Computed values

r2SCAN gives neutral O at an interstitial site in trigonal Nb4WCN4 [P3m1] (40-atom cell, from the pure elements) a defect formation energy of 2.40 eV.
PBEsol gives a neutral vacancy on the P sublattice (next to 4 Ga) in tetragonal AlGa2P3 [I-4m2] (30-atom cell, from the pure elements) a defect formation energy of 3.66 eV.
AM05 gives a neutral H interstitial in ZnSiO3 [C2/m] (30-atom cell, from the pure elements) (remark: doubtful: it includes the strain energy of another functional's geometry) a defect formation energy of 1.78 eV.
PBE predicts that a neutral vacancy on the O sublattice (site 2 of 4) in monoclinic ZrHf3O8 [P2/m] (24-atom cell, from the pure elements) has a defect formation energy of 6.88 eV.
PBE gives a neutral vacancy on the W sublattice in tetragonal tungsten disilicide (27-atom cell, W-rich) (remark: doubtful: it includes the strain energy of another functional's geometry) a defect formation energy of 3.14 eV.
optB88-vdW predicts that a neutral vacancy on the S sublattice (site 3 of 5) in a sheet of Sc4SeS5 (30-atom cell, from the pure elements) (remark: doubtful: it includes the strain energy of another functional's geometry) has a defect formation energy of 2.94 eV.
LDA gives a neutral vacancy on the F sublattice in H4NF-I (36-atom cell, from the pure elements) (remark: doubtful: it includes the strain energy of another functional's geometry) a defect formation energy of 6.21 eV.
r2SCAN predicts that a neutral Zn vacancy in CdZnO2 [Pmm2] (under +1% of biaxial strain in the (100) plane (on the ordered crystal's own axes), 32-atom cell, from the pure elements) (remark: doubtful: it includes the strain energy of another functional's geometry) has a defect formation energy of 5.93 eV.
r2SCAN gives a neutral vacancy on the Se sublattice in hexagonal NbWSe2Te2 [P-6m2] (24-atom cell, from the pure elements) (remark: doubtful: it includes the strain energy of another functional's geometry) a defect formation energy of 2.34 eV.
r2SCAN+D3(BJ) gives the neutral C self-interstitial in trigonal Ge3C2S2 [P3] (28-atom cell, from the pure elements) (remark: doubtful: it includes the strain energy of another functional's geometry) a defect formation energy of 1.20 eV.
PET-OMat-S+D3(BJ) (machine-learned potential) predicts that a neutral vacancy on the S sublattice (site 2 of 3) in monoclinic Hf3TiS8 [P2/m] (24-atom cell, from the pure elements) has a defect formation energy of 2.84 eV.
SCAN gives a neutral vacancy on the N sublattice in cubic Hf4C3N [Pm-3m] (32-atom cell, from the pure elements) (remark: doubtful: it includes the strain energy of another functional's geometry) a defect formation energy of 4.35 eV.
PBEsol gives a neutral Cd vacancy (site 1 of 4) in Cd2HgS3 [P3m1] (36-atom cell, from the pure elements) a defect formation energy of 3.74 eV.
PET-MAD-S 1.6 (machine-learned potential) gives a neutral Nb antisite on the Ta site in orthorhombic TaNbAl6 [Cmmm] (32-atom cell, from the pure elements) a defect formation energy of -0.41 eV.
PBE gives a neutral P antisite on the Ni site (11-fold site) in hexagonal dinickel phosphide [P-62m] (27-atom cell, Ni-rich) (remark: doubtful: it includes the strain energy of another functional's geometry) a defect formation energy of 4.18 eV.
PBEsol gives a neutral vacancy on the Si sublattice (site 5 of 9) in monoclinic GeSi9 [Cm] (30-atom cell, Si-rich) a defect formation energy of 3.41 eV.
PBEsol predicts that the neutral Mo self-interstitial in trigonal molybdenum phosphide [P3m1] (36-atom cell, P-rich) has a defect formation energy of 9.12 eV.
PBE+D3 gives a neutral O interstitial in cristobalite-type BPO4 [I-4] (48-atom cell, from the pure elements) (remark: doubtful: it includes the strain energy of another functional's geometry) a defect formation energy of 2.75 eV.
MS2 predicts that a neutral vacancy on the Ti sublattice (site 3 of 3) in orthorhombic Ti3TaAl8 [Imm2] (24-atom cell, from the pure elements) (remark: doubtful: it includes the strain energy of another functional's geometry) has a defect formation energy of 2.00 eV.
PBEsol predicts that a neutral vacancy on the O sublattice (next to 2 Ti) in orthorhombic hafnium titanate [Pmc2_1] (24-atom cell, from the pure elements) has a defect formation energy of 6.03 eV.
LDA gives a neutral Be vacancy (site 1 of 5) in Be5CdO6 [Cm] (36-atom cell, from the pure elements) a defect formation energy of 8.67 eV.
vdW-DF gives a neutral vacancy on the Pt sublattice in half-Heusler MgPtSb (24-atom cell, from the pure elements) (remark: doubtful: it includes the strain energy of another functional's geometry) a defect formation energy of 1.57 eV.
r2SCAN gives a neutral Co vacancy (next to 9 Co and 3 Fe) in FeCo2Ni [P3m1] (36-atom cell, from the pure elements) a defect formation energy of 2.01 eV.
PBE predicts that the neutral La self-interstitial in L12 lanthanum tristannide (32-atom cell, La-rich) (remark: doubtful: it includes the strain energy of another functional's geometry) has a defect formation energy of 1.80 eV.